According to r2SCAN, an As atom occupying a Ga lattice site (As_Ga) in chalcopyrite CGSe (space group I-42d, #122) (substitution level 1/8) has a substitutional energy of 2.5 eV.